Computed values

According to DFT-HSE06, the (100) surface plane of RuB (ruthenium monoboride) in Immm (5.8 Å film) has an E_vac − E_F of 4.61 eV.
According to DFT (LDA), substitutional sulfur (SC) (site 1 of 2) in graphite (carbon) in P6₃/mmc (1 in 48) (remark: doubtful: the cell's symmetry or starting geometry may have kept it from a lower structure) has a substitution energy of 5.03 eV.